ZrRu2In (space group Fm-3m) by DFT (LDA) -> formation energy -0.37 eV per atom